First-principles data

La3InTe6 (Cmc21) was studied in r2SCAN+rVV10, where its magnetic moment per atom equals 0.00 Bohr magnetons per atom.

Within DFT (r2SCAN), B2 MgAu (Pm-3m) is found to have a magnetic moment per atom of 0.00 Bohr magnetons per atom.

Within DFT (r2SCAN), 2H-YCuO2 (P63/mmc) is found to have a magnetic moment per atom of 0.00 Bohr magnetons per atom.

orthorhombic Sr₅Sn₂As₆ (Pbam, No. 55) was studied in DFT (r2SCAN), where its magnetic moment per atom equals 0.00 Bohr magnetons per atom.

Within DFT (r2SCAN), orthorhombic Ru₃IrO₈ (Immm, No. 71) is found to have a magnetic moment per atom of 0.04 Bohr magnetons per atom.

NaCaMnO4 (Pnma) was studied in r2SCAN+U, where its magnetic moment per atom equals 0.00 Bohr magnetons per atom.

Within DFT (r2SCAN), rhombohedral YAg₃Cl₆ (R-3, No. 148) is found to have a magnetic moment per atom of 0.00 Bohr magnetons per atom.

GdCrO3 (Pnma) was studied in DFT (r2SCAN) (remark: the magnetic order is undecided), where its magnetic moment per atom equals 0.00 Bohr magnetons per atom.

Within hybrid DFT (HSE06), Cu16Cd7MnSi8S32 (Cm) (remark: the magnetic order is undecided) is found to have a magnetic moment per atom of 0.08 Bohr magnetons per atom.

tetragonal FeGa₄Al (I4/mcm, No. 140) was studied in DFT (r2SCAN), where its magnetic moment per atom equals 0.28 Bohr magnetons per atom.

tetragonal KFeP (P4/nmm, No. 129) was studied in r2SCAN+rVV10, where its magnetic moment per atom equals 0.00 Bohr magnetons per atom.

K2PbTe2 (C2/c) was studied in r2SCAN+rVV10, where its magnetic moment per atom equals 0.00 Bohr magnetons per atom.